{"formula": "magnesium manganese copper nitride (MgMnCu2N)", "sg": "#123", "xc": "HSE06", "remark": "not the ground state; doubtful: it includes the strain energy of another functional's geometry", "E_form [eV per atom]": 0.12}
{"formula": "barium gallium germanide (Ba3Ga4Ge2)", "sg": "#12", "case": "-0.75% biaxial strain in the (001) plane", "xc": "PBEsol", "average DOS within approximately ±0.2 eV of the Fermi level [states/eV per atom]": 0.460, "strain energy per atom [meV atom⁻¹]": 1.070, "avg. in-plane stress (+ = tension) [GPa]": -0.809}